Computed values

- NdTe(100) (Fm$\bar{3}$m) on a Nb$_5$Si$_3$(100) (I4/mcm) substrate: r2SCAN+rVV10 W$_{sep}$ 2.00 J/m², shortest interatomic distance across the interface 2.91 Å, work function of NdTe minus that of Nb$_5$Si$_3$ -1.32 eV